Task: estimate the PET-OMat-S+D3(BJ) (machine-learned potential) result for Al₃Se₂S (P3m1, #156) (using the Ga₃Se₂S cell parameters).
Answer: compression modulus 34 GPa

Q: What does DFT-PBEsol give for AlSb₂Se (P-1, #2)?
A: The formation enthalpy is -0.25 eV/atom.

Q: What does DFT-PBEsol give for GaAlPSb (Pmc2₁, #26) (using the GaAlAsSb cell parameters)?
A: The compression modulus is 50 GPa.

Task: estimate the DFT-PBEsol result for Al₃S₄ (C2/m, #12).
Answer: DOS near EF (about ±0.2 eV) 0.178 states/eV per atom, shear modulus (VRH average) 43.88 GPa, Young's modulus (Voigt–Reuss–Hill average) 110.0 GPa, Poisson's ratio from the Hill-averaged bulk and shear moduli 0.254, vL (polycrystal) 6.812 km/s and aggregate shear-wave velocity VS 3.914 km/s

Q: What does DFT-PBEsol give for Sc₂MnAgC (P4/mmm, #123)?
A: The DOS near EF (about ±0.4 eV) is 0.731 states/eV per atom and the highest spin magnetic moment among all atomic sites is 2.217 μ_B.

Task: estimate the r²SCAN+rVV10 result for B11 TiAu (P4/nmm, #129) (biaxial ε∥ = -1.5%, (110) plane).
Answer: reflectance R at λ = 589 nm 55.16 %, refractive index at 589 nm 3.700, optical extinction coefficient at a wavelength of 589 nm 3.304, refractive index at 193 nm 1.403 and optical extinction coefficient at a wavelength of 193 nm 2.479

When ZnS (β, F-43m) is measured, the band gap is 3.6 eV (0 K).
Task: estimate the hybrid DFT (HSE06) result for ZnS (P3m1).
Answer: calculated band gap Eg 3.40 eV

Task: estimate the DFT (r2SCAN) result for LaPdSn₂ (Cmcm, #63).
Answer: average volume per atom 25.4 Å3/atom

Task: estimate the HSE03 result for Sr₂GeS₃ (C2/c, #15).
Answer: strong optical absorption onset E_onset at 10 μm⁻¹ 3.229 eV, reflectance R at λ = 589 nm 20.74 %, refractive index at 589 nm 2.673, optical extinction coefficient at a wavelength of 589 nm 0.000, refractive index at 193 nm 1.400 and optical extinction coefficient at a wavelength of 193 nm 1.340

Task: estimate the MACE-MPA-0 (machine-learned potential) result for NaAlSe₂ (I-42d, #122) (remark: without LO-TO splitting).
Answer: highest phonon wavenumber at q = 0 (without LO–TO splitting) 355 cm^-1

Q: What does DFT (r2SCAN) give for PdCu8 (I4/mmm) (+1.2% uniaxial strain along [001])?
A: The average transverse strain is -0.486 %.

Task: estimate the PET-OMat-S+D3(BJ) (machine-learned potential) result for C5H8Cl8Ta2O5 (P21/c).
Answer: average volume per atom 16.0 Å3/atom

Task: estimate the LAK result for Ag₂CuPTe₄ (I-4, #82) (remark: doubtful: it includes the strain energy of another functional's geometry).
Answer: formation enthalpy -0.03 eV/atom

Task: estimate the SevenNet-l3i5 (machine-learned potential) result for Zr₄C₃ (R-3m, #166).
Answer: compression modulus 171 GPa

Task: estimate the EAM (force field) result for CsCl-type iron monoaluminide (biaxial ε∥ = +1.6%, (111) plane).
Answer: strain energy per atom 3.677 meV atom⁻¹ and ⟨σ∥⟩ (tension positive) 2.608 GPa

Experimentally, unstrained Si2Te3 (P-31c) has a band gap of 2.2 eV.
Q: What does hybrid DFT (HSE06) give for silicon telluride (P-31m, #162) (sheared by +2.25% between the [1-100] and [11-20] axes)?
A: The calculated band gap Eg is 0.00 eV.

Q: What does AM05 give for ScTa₂Ga₄ (I4/mmm, #139)?
A: The DOS near EF (about ±0.2 eV) is 0.393 states/eV per atom.

Q: What does MACE-MPA-0 (machine-learned potential) give for PtZnPb2O6 (R3) (R3 order with 40% unlike pairs)?
A: The average volume per atom is 14.2 Å3/atom.

Q: What does PET-OMat-S (machine-learned potential) give for Cu₇Ru (Fm-3m, #225)?
A: The elastic stiffness coefficient c44 is 80.17 GPa, the highest phonon frequency at q = 0 for the cell used in the calculation is 263.1 cm^-1, the Poisson's ratio from the Hill-averaged bulk and shear moduli is 0.358, the vL (polycrystal) is 4.863 km/s, the aggregate shear-wave velocity VS is 2.287 km/s and the Debye temperature from elastic constants is 332.7 K.

Q: What does DFT-PBEsol give for RaCrS2 (P4/nmm) (+3% biaxial strain in the (001) plane)?
A: The a-axis lattice constant is 4.735 Å, the cell parameter along the c axis is 9.005 Å, the density is 5.627 g/cm³, the average distance from each atom to its closest neighbor is 2.586 Å, the shortest bond length from Ra to its first coordination sphere is 3.151 Å and the maximum first-shell Ra–neighbour separation r_max is 3.912 Å.

Experiment gives PbSe (Fm-3m) a shear modulus of 25.4 GPa and a Poisson's ratio of 0.29 (300 K, ultrasonic pulse-echo). Experiment gives PbSe (rock salt, Fm-3m) a Young's modulus of 65.2 GPa (ultrasonic sound velocity).
Task: estimate the DFT (LDA) result for lead selenide (I4/mmm, #139).
Answer: shear modulus (VRH average) 34.51 GPa, Young's modulus (Voigt–Reuss–Hill average) 86.66 GPa and Poisson's ratio from the Hill-averaged bulk and shear moduli 0.255

Task: estimate the r²SCANh result for NaCu₂VS₄ (P-42m, #111) (under uniaxial strain of -1.2% in the [110] direction).
Answer: calculated band gap Eg 1.80 eV

Q: What does PET-OMat-S (machine-learned potential) give for LaZnAl (P6₃mc, #186) (sheared by +2.25% between the [11-20] and [1-100] axes)?
A: The strain energy per atom is 1.343 meV atom⁻¹ and the σ_shear is 0.793 GPa.

Task: estimate the HSE06+D3 result for C₁₆H₁₁N₃ (P-1, #2) (under an applied pressure of 4 GPa).
Answer: maximum first-shell H–neighbour separation r_max 1.082 Å and relative volume variation -17.36 %

Task: estimate the WC result for Ca₂CoZnO₂S₂ (P3m1, #156).
Answer: average volume per atom 16.5 Å3/atom

Q: What does BEEF-vdW give for SrHg₂Ga₂ (P4/nmm, #129) (biaxial ε∥ = -1%, (110) plane) (remark: doubtful)?
A: The DOS near EF (about ±0.2 eV) is 0.353 states/eV per atom.

Q: What does DFT-PBEsol give for rhombohedral NiLa₂MnO₆?
A: The density is 7.191 g/cm³, the average distance from each atom to its closest neighbor is 2.010 Å, the a-axis lattice constant is 5.466 Å, the cell parameter along the c axis is 13.05 Å and the avg. NN distance at the Ni site (6 neighbors) is 1.987 Å.

Task: estimate the SOGGA result for GeSn₃S₇Te (P3m1, #156).
Answer: DOS near EF (about ±0.4 eV) 0.182 states/eV per atom

Task: estimate the hybrid DFT (HSE06) result for Mn₆ZnGe (P-6m2, #187).
Answer: calculated band gap Eg 0.00 eV

Task: estimate the TM result for TiMn₂Te₆ (C2/m, #12) (remark: doubtful: it includes the strain energy of another functional's geometry).
Answer: formation enthalpy -0.44 eV/atom

As measured, unstrained Ge (diamond, Fd-3m) has a refractive index of 4 (300 K).
Task: estimate the AM05 result for 4H-Ge (P63/mmc) (+4.5% shear strain between [11-20] and [1-100]).
Answer: optical extinction coefficient at a wavelength of 589 nm 1.832, refractive index at 193 nm 0.832 and optical extinction coefficient at a wavelength of 193 nm 2.610

Task: estimate the DFT (LDA) result for Sr3BiO6 (R-3) (+0.5% uniaxial strain along [0001]) (remark: doubtful: the average over energy may be far from the value at the Fermi level itself, and can even change the other way).
Answer: DOS near EF (about ±0.2 eV) 1.125 states/eV per atom